First-principles data

## AsNiSe [No. 198], 8 GPa
DFT-PBE results
electronic density of states near the Fermi level (within about 0.4 eV): 0.465 states/eV per atom

## Mo₃ReS₄Te₄ [No. 6]
rev-vdW-DF2 results
electronic density of states near the Fermi level (within about 0.4 eV): 0.357 states/eV per atom

## AsB₂N [No. 6], +3% shear, axes [001] and [010]
r2SCAN+D4 results
electronic density of states near the Fermi level (within about 0.4 eV): 0.111 states/eV per atom

## Nb₂O₈TaTi [No. 47]
LAK results
electronic density of states near the Fermi level (within about 0.4 eV): 0.460 states/eV per atom

## ReS₂Se₆W₃ [No. 6], +0.5% isotropic strain within the (001) plane
DFT (LDA) results
electronic density of states near the Fermi level (within about 0.4 eV): 0.206 states/eV per atom

## BiInSe [No. 156]
PBE+D3 results
electronic density of states near the Fermi level (within about 0.4 eV): 0.540 states/eV per atom

## ordered Hf₀.₅Ti₀.₅Si₁.₅Ge₀.₅ [No. 8]
optB88-vdW results
electronic density of states near the Fermi level (within about 0.4 eV): 0.305 states/eV per atom

## La5Sb3 [P63/mcm]
PBE+D3(BJ) results
remark: doubtful
electronic density of states near the Fermi level (within about 0.4 eV): 0.927 states/eV per atom

## GaMn₃N [No. 221], FM state
DFT (LDA) results
electronic density of states near the Fermi level (within about 0.4 eV): 0.842 states/eV per atom
spin polarisation near the Fermi level: -11.03 %
largest atomic spin magnetic moment: 0.795 μB
expt.: GaMn3N (cubic, Pm-3m): ordered moment 2.34 μB (for Mn, 4.2 K)

## LaFe3Si2 [P6/mmm], +2.4% biaxial strain in the (0001) plane, other dimensions held
rSCAN results
electronic density of states near the Fermi level (within about 0.4 eV): 0.704 states/eV per atom
largest atomic spin magnetic moment: 2.477 μB
average in-plane normal stress (+ tensile, − compressive): 5.323 GPa

## C₇Ta₆W [No. 12]
PBEsol+SOC results
electronic density of states near the Fermi level (within about 0.4 eV): 0.351 states/eV per atom

## MoSe₈TaW₂ [No. 25], -1% isotropic strain within the (010) plane
PBE+D3(BJ) results
remark: doubtful
electronic density of states near the Fermi level (within about 0.4 eV): 0.266 states/eV per atom